crystal  space group  theory  Coulomb pseudopotential μ* for a phonon energy of 25 meV
cubic LaPd₃S₄  Pm3̄n  a calculation of the electrons' pair interaction (RPA screening on LDA's bands, with Morel-Anderson retardation)  0.16